Computed values

crystal  symmetry  system  functional  remark  result
Sc5MgCu4  P4/m  (001) surface  DFT (r2SCAN)  -  surface energy σ 1.41 J/m^2
TaNb₂Ni₉ (001) surface  I4/mmm  nonmagnetic calculation  DFT (r2SCAN)  -  surface energy σ 2.60 J/m^2
Ac₃Cu₄Si₄ (001) surface  Immm  -  DFT (r2SCAN)  -  workfunction 2.33 eV
SrSc₂Hf₄S₁₂  C2/m  -  DFT (r2SCAN)  -  calculated bandgap 1.83 eV
Ti₈IrPt₇Ge₈  F4̄3m  -  DFT (r2SCAN)  -  enthalpy of formation -0.95 eV per atom
B₂AsP  I4̄2d  -  r²SCAN+rVV10  -  shear modulus μ 155 GPa; Young's modulus 351 GPa
NaPt₃In₅Ga  P3̄m1  -  r²SCAN+rVV10  -  volume per atom 22.6 Å3/atom
Y₅ZrAl₃Si₆  Imm2  -  DFT (r2SCAN)  -  average formation energy E_f for a vacancy set 2.11 eV
W₃₅C₃₆  Cm  -  DFT (r2SCAN)  -  magnetization M 0.00 μB per atom
YHf₂B₆ (213̄1) surface  P6/mmm  -  DFT (r2SCAN)  -  surface energy σ 2.83 J/m^2
ordered NaBa₁.₅Ca₂.₅B₃N₆ (011̄2) surface  R3̄m  -  DFT (r2SCAN)  may be polar  surface energy σ 1.50 J/m^2
GeAs₂O₇  R3̄c  -  r²SCAN+rVV10  -  conduction-band density of states effective mass 0.46 mₑ; hole DOS mass 7.13 mₑ; minimum CB to CB+1 separation ΔE_min around the CBM 1.06 eV; lightest principal electron mass 0.40 mₑ; heaviest principal electron mass 0.51 mₑ; splitting between the spin-up and spin-down conduction band minima 0.00 eV
Y3Cu2Al9  Immm  (031) surface  DFT (r2SCAN)  -  workfunction 3.73 eV
RbSn₂Ge₃  C2/m  -  DFT (r2SCAN)  -  enthalpy of formation -0.05 eV per atom
HfTiN  Pmn21  (021) surface  DFT (r2SCAN)  -  surface energy σ 2.11 J/m^2
Be₃GePN₅ (130) surface  Pna2₁  -  DFT (r2SCAN)  may be polar  surface energy σ 2.01 J/m^2